First-principles data

With r2SCAN+D4, we obtain for In4AlPAs4 [Imm2] a frequency of the lowest Γ-point optical mode (negative values denote imaginary frequencies) of 46.82 cm-1.

With HSE06, we obtain for TiRu [Cmmm] a calculated energy band gap of 0.00 eV. Experimentally, TiRu (B2, Pm-3m) has a band gap of 0 eV (a metal, no gap).

Calculations on InGaZnO4 [Imma] with r²SCAN yield an E_form of -1.85 eV/atom.

With r2SCAN+D4, we obtain for zircon-type LuPO4 (uniaxially strained by -3% along [001]) a ΔE vs. the undeformed cell of 11.66 meV/atom and a uniaxial stress (+ tensile, − compressive) of -11.18 GPa.